Computed values

## ZrTaBe4 [F-43m]
DFT (r2SCAN) results
shear modulus: 104 GPa
Young's modulus: 248 GPa

## Zr3Al4C6 [R-3m, No. 166]
DFT (r2SCAN) results
shear modulus: 143 GPa
Young's modulus: 346 GPa

## Ni3RuGe2 [Pmc2_1, No. 26]
DFT (r2SCAN) results
shear modulus: 63 GPa
Young's modulus: 171 GPa

## tetragonal AgInSe2
r²SCAN+rVV10 results
shear modulus: 12 GPa
Young's modulus: 34 GPa

## InGaTe [P2_1/m, No. 11]
r²SCAN+rVV10 results
shear modulus: 17 GPa
Young's modulus: 44 GPa

## VPt8 [I4/mmm]
DFT (r2SCAN) results
shear modulus: 89 GPa
Young's modulus: 239 GPa

## Mo2IrB2 [Pnnm, No. 58]
DFT-PBEsol results
shear modulus: 157 GPa
Young's modulus: 407 GPa

## pyrochlore Pr2Hf2O7
DFT (r2SCAN) results
shear modulus: 99 GPa
Young's modulus: 250 GPa

## MgZn2S3 [Fdd2, No. 43]
DFT (r2SCAN) results
shear modulus: 29 GPa
Young's modulus: 77 GPa

## Bi6PuO12 [R-3, No. 148]
DFT (r2SCAN) results
shear modulus: 27 GPa
Young's modulus: 72 GPa

## YSbSe3 [P2_1/m, No. 11]
DFT (r2SCAN) results
shear modulus: 12 GPa
Young's modulus: 31 GPa

## MgC2 [P4_2/mnm, No. 136]
DFT (r2SCAN) results
shear modulus: 29 GPa
Young's modulus: 78 GPa